First-principles data

r2SCAN+U+rVV10 gives the (110) cubic Y₂Mn₂O₇ surface (space group Fd-3m, cubic) (remark: may be polar) a surface energy γ of 1.82 J m⁻².

r2SCAN meta-GGA gives the (11-23) rhombohedral Zr₃O surface (space group R-3c, rhombohedral) a surface energy γ of 1.82 J m⁻².

r2SCAN meta-GGA predicts that the (101) tetragonal Sc₁₆RuAl₄₇ surface (space group I4/mmm, tetragonal) has a surface energy γ of 1.40 J m⁻².

r2SCAN meta-GGA gives the (010) surface of Al3SiCN3 (space group Pm) (remark: may be polar) a surface energy γ of 2.85 J m⁻².

r2SCAN+rVV10 gives the (211) surface of Ga2SeS2 (space group I41md) a surface energy γ of 0.67 J m⁻².

r2SCAN+rVV10 predicts that the (100) orthorhombic Hg₂CdSe₂S surface (space group Cmc2₁, orthorhombic) has a surface energy γ of 0.28 J m⁻².

r2SCAN meta-GGA predicts that the (011) orthorhombic Ta₃Nb₈SbO₂₈F₄ surface (space group Cmmm, orthorhombic) (remark: perhaps lowered by a distortion) has a surface energy γ of 2.02 J m⁻².

r2SCAN meta-GGA predicts that the (112) surface of MoCoP (space group Pnma) has a surface energy γ of 2.07 J m⁻².

r2SCAN meta-GGA gives the (211) tetragonal BaCd₁₁ surface (space group I4₁/amd, tetragonal) a surface energy γ of 0.72 J m⁻².

r2SCAN meta-GGA predicts that the (30-31) surface of Zr9Mo4B (space group P63/mmc) has a surface energy γ of 2.12 J m⁻².

r2SCAN meta-GGA predicts that the (0001) rhombohedral Sm₂Rh₃Zn surface (space group R-3m, rhombohedral) has a surface energy γ of 1.73 J m⁻².

DFT (PBEsol) predicts that the (20-1) surface of Ti4C3 (space group C2/m) has a surface energy γ of 2.09 J m⁻².

r2SCAN+rVV10 gives the (100) surface of CaSb2O6 (space group P42/mnm) a surface energy γ of 1.23 J m⁻².

r2SCAN meta-GGA predicts that the (10-2) monoclinic Ge₁₁CN₁₆ surface (space group Pm, monoclinic) (remark: may be polar) has a surface energy γ of 1.38 J m⁻².

r2SCAN meta-GGA gives the (310) gamma′-Fe₃PdN surface a surface energy γ of 1.92 J m⁻².

r2SCAN meta-GGA gives the (212) tetragonal Ta₂WSn surface (space group P4₂/mmc, tetragonal) a surface energy γ of 2.52 J m⁻².

r2SCAN meta-GGA gives the (001) monoclinic Cu₃In₃O₈ surface (space group P2₁/c, monoclinic) a surface energy γ of 0.87 J m⁻².

r2SCAN meta-GGA gives the (221) cubic TaNb₆In surface (space group Pm-3, cubic) a surface energy γ of 2.45 J m⁻².

r2SCAN meta-GGA predicts that the (210) cubic Laves phase YIr₂ surface has a surface energy γ of 2.22 J m⁻².

r2SCAN meta-GGA predicts that the (131) orthorhombic SrRhSi₂ surface (space group Cmcm, orthorhombic) has a surface energy γ of 1.03 J m⁻².

r2SCAN+rVV10 gives the (010) surface of PdIn32As7P24 (space group Cm) a surface energy γ of 0.79 J m⁻².

r2SCAN meta-GGA predicts that the (010) surface of monoclinic europium thiosilicate (Eu₂SiS₄) (space group P2₁/m, monoclinic) has a surface energy γ of 0.40 J m⁻².

r2SCAN meta-GGA predicts that the (001) monoclinic Cu₂AlSe₃ surface (space group Cc, monoclinic) has a surface energy γ of 0.52 J m⁻².

r2SCAN meta-GGA gives the (20-21) hexagonal YAu₄Zn₆ surface (space group P-6m2, hexagonal) a surface energy γ of 0.95 J m⁻².